compound & symmetry & system & method & remark & formation energy per atom [eV per atom] \\
\hline
TaHfN & Pmn2_1 & Pmn21 site ordering, fraction of unlike pairs = 42% & LAK & doubtful: it includes the strain energy of another functional's geometry & -1.12 \\
ordered Ge0.2Si0.8C & R3m & - & SCAN & doubtful: it includes the strain energy of another functional's geometry & 0.59 \\
SnAs2S4 & Pnma & - & r²SCAN & doubtful: it includes the strain energy of another functional's geometry & -0.22 \\
MnCdTe2 & R3m & - & BLYP & not the ground state; doubtful: it includes the strain energy of another functional's geometry & -0.41 \\
FeV5O9F3 & Amm2 & - & PBE+U & - & -2.51 \\
LiCa2Ge & F-43m & - & PBE & - & -0.16 \\
In2AlGaO6 & R3 & - & MACE-MPA-0 (machine-learned potential) & - & -2.11 \\
PbCuAg2 & Pmn2_1 & - & PBE+D3 & doubtful: it includes the strain energy of another functional's geometry & 0.07 \\